N on O's site in amorphous In-Ga-Zn oxide (In:Ga:Zn = 5:1:3), at an O site originally bonded to Ga at 1.85 Å, Zn at 1.94 Å, Zn at 1.95 Å, Fermi level at the conduction band minimum, against ½N2 and ½O2
functional: HISS
remark: a learned potential made the glass; not checked against measurements, and a related check on crystals missed; a single hole may be bound too weakly; one site in one model
E_form, charge state 0: 4.45 eV

cyclo[CH2CH2CH2CH2CH2CH] adsorbed on Si-terminated C54-TiSi2(111)
functional: rev-vdW-DF2
remark: this method missed its lab check
E_form using CH4 gas and H2 gas as references: 3.73 eV

CH3C(CH3)OH adsorbed on Ir(111)
functional: r2SCAN+rVV10//rev-vdW-DF2
remark: the same calculation in rev-vdW-DF2 missed its lab check
ΔE_f (vs. CH4(g), H2O(g), H2(g)): 1.61 eV

CHCC on the Si-terminated (10-12) surface of NbSi2
functional: RPBE//rev-vdW-DF2
remark: the same calculation in rev-vdW-DF2 missed its lab check; the surface itself rearranges
E_form using CH4 gas and H2 gas as references: 4.59 eV

substitutional hydrogen on an oxygen site, H_O, in amorphous indium gallium zinc oxide (In:Ga:Zn = 1:3:6), average for 3 sites, each surrounded by 2 Ga and 2 Zn, Fermi energy at the conduction band edge, chemical potentials set by ½O2 and ½H2
functional: HSE06
remark: a learned potential made the glass; not checked against measurements; some of its traps are shallow in r2SCAN, and may ionise in a larger cell
E_form, charge state -1: 4.19 eV

Si(CH3)2(N(C(CH3)(NCH3))(CH3)) adsorbed on Ni(111)
functional: optB88-vdW//rev-vdW-DF2
remark: the same calculation in rev-vdW-DF2 missed its lab check
formation energy ΔE_f with respect to gaseous CH4, NH3, SiH4 and H2: 2.22 eV

atomic N coadsorbed with 5.9 preadsorbed NH per nm² on Ru(0001), periodic surface cell of 1.02 square nanometres
functional: optB88-vdW//rev-vdW-DF2
remark: the same calculation in rev-vdW-DF2 missed its lab check on clean surfaces
E_form using NH3 gas and H2 gas as references: 0.08 eV
shift in adsorption energy vs. the clean surface (positive if weaker): 0.46 eV

atomic H coadsorbed with 1.7 preadsorbed C6H6 per nm² on Mo(110), periodic surface cell of 1.75 square nanometres
functional: optB88-vdW//rev-vdW-DF2
remark: the same calculation in rev-vdW-DF2 missed its lab check on clean surfaces
energy of formation from H2(g): -0.69 eV

CH2C(O)CHC(O)CO adsorbed on Cu(111)
functional: r2SCAN+rVV10//rev-vdW-DF2
remark: the same calculation in rev-vdW-DF2 missed its lab check
ΔE_f (vs. CH4(g), H2O(g), H2(g)): 8.71 eV

chlorine interstitial defect in amorphous In-Ga-Zn oxide of metal composition In:Ga:Zn = 1:4:1, at a site where it rests at charge -1 as a chloride ion, with Cl bonded to Ga at 2.29 Å, Fermi level at the conduction band minimum, against ½Cl2
functional: DD-PBE0
remark: a learned potential made the glass; not checked against measurements; one site in one model
E_form, charge state -1: -1.24 eV

N dopant at the O site of amorphous In-Zn-O with cation ratio In:Zn = 1:1, O site, original bond lengths 1.93 Å (Zn) and 2.11, 2.13, 2.62 Å (In), Fermi energy at the CBM, relative to ½N2 and ½O2
functional: DD-PBE0
remark: a learned potential made the glass; not checked against measurements, and a related check on crystals missed; one site in one model
E_form, charge state +1: 5.57 eV
E_form, charge state -1: 3.76 eV

Cl interstitial in amorphous In-Ga-O (In:Ga = 1:2), at a site where it is a chloride anion at net charge -1, Cl bound to Ga neighbors at 2.27 and 2.61 Å, electron chemical potential at the CBM, μ_Cl = ½μ(Cl2)
functional: HSE06 (relaxed in HSE06)
remark: a learned potential made the glass; not checked against measurements; one site in one model
E_form, charge state -1: -0.53 eV

adsorbed SiFCH3 on Co/Si-terminated CoSi(100)
functional: RPBE//rev-vdW-DF2
remark: the same calculation in rev-vdW-DF2 missed its lab check
formation energy ΔE_f with respect to gaseous CH4, SiH4, HF and H2: -1.04 eV

Si2 adsorbed on Si-terminated TaSi2(10-12)
functional: rev-vdW-DF2
remark: this method missed its lab check; the surface itself rearranges
E_form using SiH4 gas and H2 gas as references: -1.00 eV

CH2C on N-terminated ε-TaN(10-11)
functional: RPBE//rev-vdW-DF2
remark: the same calculation in rev-vdW-DF2 missed its lab check
E_form using CH4 gas and H2 gas as references: 1.97 eV

Al(acac)(CH3)(ads) on Rh(211), acac: acetylacetonate
functional: optB88-vdW//rev-vdW-DF2
remark: the same calculation in rev-vdW-DF2 missed its lab check
formation energy w.r.t. Al(s) + CH4(g) + H2O(g) + H2(g): 0.94 eV